Crystal & Symmetry & Theory & Average volume per atom [Å^3/atom] \\
\hline
In4VCl6 & P4/mnc & r²SCAN+U+rVV10 & 26.9 \\